{"formula": "Ag2HfCl6", "sg": "P-31m, trigonal", "xc": "LDA", "remark": "doubtful", "hole effective mass m_h* harmonically averaged over directions [m0]": 1.319}
{"formula": "YAl2B2N5", "sg": "Imm2, orthorhombic", "xc": "PBEsol", "hole effective mass m_h* harmonically averaged over directions [m0]": 1.505}